WHfCN in P4/mmm, tetragonal, cell parameters taken from TiHfCN | SevenNet-l3i5 (machine-learned potential) | shear modulus (VRH average): 75.92 GPa | VRH Young's modulus: 208.0 GPa | C11: 375.4 GPa | C12: 263.7 GPa | C13: 156.0 GPa | C33: 501.9 GPa
Hg2GaBC2 in P-6m2, hexagonal | DFT-PBEsol | D(E) averaged from about 0.2 eV below to about 0.2 eV above EF: 0.427 states/eV per atom
Ru, biaxial ε∥ = -1%, (0001) plane | DFT-PBEsol | lowest ω_opt(Γ) (< 0 if imaginary): 204.3 cm-1
BaPbRu2O6 in P4/mmm | MACE-MPA-0 (machine-learned potential) | C44: 70.47 GPa
Cs2SnBrClI4 in I4mm, tetragonal, biaxial ε∥ = +1.5%, (001) plane | DFT (r2SCAN) | electron effective mass m*: 0.37 m₀
CdS in P63mc, hexagonal | DFT (r2SCAN) | lowest ω_opt(Γ) (< 0 if imaginary): 20.04 cm-1 | average high-frequency dielectric constant: 5.479 | static refractive index n(0) averaged over directions: 2.341 [experiment: CdS (hexagonal, 6mm, P63mc): refractive index 2.48 (at 630 nm, uniaxial); CdS (hexagonal, P63mc): electronic permittivity 5.3 (298 K)]
WMoO6 in Pm, monoclinic | GLLB-SC | computed Eg: 2.93 eV
AgScF4 in P4/mmm, at 4 GPa | DFT-PBEsol | computed Eg: 2.19 eV